First-principles data

At the r²SCAN level, In2GeTe4 [C2/m] shows a DOS near EF (about ±0.2 eV) of 0.158 states/eV per atom.
According to HSE06, CaZnGa2Al [I-4m2] (+3% biaxial strain in the (001) plane) has a DOS near EF (about ±0.2 eV) of 0.200 states/eV per atom and an avg. in-plane stress (+ = tension) of 3.660 GPa.